We ran DFT (PBEsol) on HgLaMg₂P₃ (space group P6₃/mmc) (remark: doubtful: differences from other cells or methods may come from unequal k-meshes, smearings or other settings; without LO-TO splitting) and found that its top optical phonon is 365 cm⁻¹.
When WLiRbO₄ (space group I4̄) is calculated with r2SCAN+D3(BJ)-ATM (remark: without LO-TO splitting), the top optical phonon is 964 cm⁻¹.
We ran DFT (PBEsol) on ZnGaInO₄ (space group R3m) (at 2.5 GPa) (remark: without LO-TO splitting) and found that its top optical phonon is 640 cm⁻¹.
When Zn₃CdSe₄ (space group P4̄m2) (-0.75% biaxial strain in the (110) plane) is calculated with Stillinger-Weber (force field) (remark: without LO-TO splitting), the top optical phonon is 332 cm⁻¹.
When GaNi₂Pt (space group I4̄m2) is calculated with DFT (PBEsol) (remark: without LO-TO splitting), the top optical phonon is 245 cm⁻¹.
We ran DFT (PBEsol) on LiCsGeF₆ (space group P312) (+3% biaxial strain in the (0001) plane, other dimensions held) (remark: without LO-TO splitting) and found that its top optical phonon is 574 cm⁻¹.
We ran N12 on RuTa₂Ti (space group F4̄3m) (at 9 GPa) (remark: without LO-TO splitting) and found that its top optical phonon is 268 cm⁻¹.
When Ru₃Si₂ (space group P3̄m1) is calculated with PET-OMAD-S (machine-learned potential) (remark: without LO-TO splitting), the top optical phonon is 386 cm⁻¹.
When TiSe₂ (space group P4₂/mnm) is calculated with LDA+U (remark: without LO-TO splitting), the top optical phonon is 319 cm⁻¹.
We ran PET-OMat-S (machine-learned potential) on HfIr2Ga (space group I4/mmm) (-2.4% biaxial strain in the (001) plane, other dimensions held) (remark: without LO-TO splitting) and found that its top optical phonon is 212 cm⁻¹.
We ran HSE06 hybrid DFT on Al₅IrTi (space group P4/mmm) (remark: without LO-TO splitting) and found that its top optical phonon is 370 cm⁻¹.
We ran DFT-LDA on GaRuMg (space group Pmmm) (remark: without LO-TO splitting) and found that its top optical phonon is 337 cm⁻¹.
When L12 NbRu3 (space group Pm-3m) (-1.6% biaxial strain in the (111) plane) is calculated with DFT (PBEsol) (remark: without LO-TO splitting), the top optical phonon is 229 cm⁻¹.
We ran DFT (PBEsol) on HgCd₂MgSe₄ (space group I4̄2m) (+2.4% biaxial strain in the (001) plane) (remark: without LO-TO splitting) and found that its top optical phonon is 264 cm⁻¹.
When La2TeS (space group P63/mmc) is calculated with PET-MAD-S 1.6 (machine-learned potential) (remark: without LO-TO splitting), the top optical phonon is 234 cm⁻¹.
We ran r2SCAN+rVV10 on TlMoOCl₄ (space group C2) (+0.75% biaxial strain in the (100) plane) (remark: without LO-TO splitting) and found that its top optical phonon is 894 cm⁻¹.